{"formula": "isolated neutral Nb–Pd diatomic system", "case": "positive sign corresponds to δ+ on Pd, lowest electronic state obtained", "xc": "scalar-relativistic r2SCAN", "dipole moment μ at an interatomic distance of 2.2 Å [D]": -2.23}
{"formula": "gaseous Cd(OH)", "case": "name: hydroxocadmium", "xc": "ωB97M-V without VV10//ωB97X-D3(BJ)", "total dipole moment [D]": 2.52}